DFT (r2SCAN) run on tungsten at a Σ7 (321)[-111] symmetrical tilt grain boundary in body-centered cubic molybdenum, substitutional at Mo site, 1.08 solute atoms/nm² (remark: the solute's site lies off the boundary plane) finished: minimum W-Mo internuclear distance = 2.70 Å, QTAIM (Bader) atomic charge of the W solute = -0.14 e, expansion normal to the boundary relative to the clean boundary = 0.00 Å